Computed values

* orthorhombic barium tin antimonide Ba2SnSb2 (space group No. 36): HSE06 calculated min. direct gap 0.86 eV, calculated E_gap with SO coupling 0.34 eV, calculated smallest same-k valence-to-conduction gap with SOC 0.80 eV
* orthorhombic cesium sodium thallium antimonide Cs2NaTlSb2 (space group No. 72): HSE06 calculated min. direct gap 0.76 eV, calculated E_gap with SO coupling 0.47 eV, calculated smallest same-k valence-to-conduction gap with SOC 0.57 eV
* C9H14ClN3O3 (space group P21): HSE06 calculated min. direct gap 4.55 eV, calculated E_gap with SO coupling 4.54 eV
* monoclinic rubidium neodymium terbium telluride Rb3Nd2TbTe6 (space group No. 12): HSE06 (remark: 4f levels left out) calculated min. direct gap 2.50 eV
* monoclinic calcium indium niobium oxide CaInNbO5 (space group No. 15): HSE06 calculated min. direct gap 4.52 eV, calculated E_gap with SO coupling 4.27 eV
* monoclinic Ca2Bi2O2S3 (space group No. 12): HSE06 calculated min. direct gap 2.32 eV, calculated E_gap with SO coupling 1.82 eV, calculated smallest same-k valence-to-conduction gap with SOC 1.82 eV
* TlSrFeCl5 (space group C2/c): HSE06 calculated min. direct gap 3.67 eV, calculated E_gap with SO coupling 3.59 eV
* C18H36F6N4NiO6S4 (space group P-1): r2SCAN+rVV10 calculated min. direct gap 2.30 eV
* monoclinic nickel titanium sulfide NiTi2S4 (space group No. 8): HSE06 calculated min. direct gap 0.35 eV, calculated E_gap with SO coupling 0.25 eV, calculated smallest same-k valence-to-conduction gap with SOC 0.35 eV
* hexagonal potassium zirconium iridium oxide K3ZrIr2O9 (space group No. 194): HSE06 calculated min. direct gap 0.57 eV
* monoclinic potassium calcium uranium sulfide K2CaUS4 (space group No. 10): HSE06 calculated min. direct gap 2.55 eV
* triclinic C18H28CuF2N4O6 (space group No. 2): HSE06 calculated min. direct gap 4.00 eV
* Sr2RhO3 (space group Immm): r2SCAN calculated min. direct gap 0.21 eV
* orthorhombic Mn4GeS8 (space group No. 22): HSE06 calculated min. direct gap 1.11 eV
* Bi3SnO7 (space group C2221): HSE06 calculated min. direct gap 0.74 eV
* monoclinic cesium rubidium platinum oxide Cs2Rb2PtO4 (space group No. 12): r2SCAN calculated min. direct gap 0.32 eV, calculated E_gap with SO coupling 0.32 eV